Computed values

Q: What does DFT-r2SCAN give for Ba2CoO6P (Fm-3m, no. 225) (FM state)?
A: The maximum local spin moment is 2.862 μ_B.

Task: estimate the EAM (force field) result for Ag2CoCu2 (I4/mmm, no. 139) (+2% (001) biaxial strain, out-of-plane dimension fixed).
Answer: elastic strain energy 8.467 meV per atom and average in-plane stress (tensile positive) 4.620 GPa

In the lab, GeSe3 (amorphous) shows an optical gap of 2.04 eV (film, evaporated, as-deposited, Tauc plot).
Task: estimate the DFT-HSE06 result for GeSe3 (P21/m, no. 11) (+1.6% (001) biaxial strain, out-of-plane dimension fixed).
Answer: calculated energy gap 0.34 eV

Q: What does DFT-PBEsol give for Pb5SnS5Te (P3m1)?
A: The calculated energy gap is 0.00 eV.